Computed values

| Formula | Symmetry | Method | Remark | net spin moment [μB per atom] |
|---|---|---|---|---|
| rhombohedral ordered In1.5Al0.5O3 | No. 146 | DFT-HSE06 | - | 0.00 |
| tetragonal BeGeP2 | No. 122 | r2SCAN+rVV10 | - | 0.00 |
| LiZn6Mo16TcO56 | P1 | DFT-r2SCAN | the magnetic order is undecided | 0.03 |
| tetragonal LiLa4Zn3 | No. 139 | DFT-r2SCAN | the magnetic order is undecided | 0.06 |